Computed values

rev-vdW-DF2 predicts that SiH2CH3 adsorbed on the Si-terminated (111) face of CoSi2 after preadsorption of 5.4 CH3 species per nm² (supercell area of 1.12 nm²) (remark: the surface itself rearranges) has a shortest Si–Co bond length between adsorbate and surface of 2.21 Å, a nearest-neighbor distance from adsorbate Si to surface Si of 2.52 Å, a shortest H–Si bond length between adsorbate and surface of 1.68 Å, an intra-adsorbate C–H bond length of 1.10 Å, an intra-adsorbate C–Si bond length of 1.89 Å and a length of the longest Si-H bond within the adsorbed species of 1.75 Å.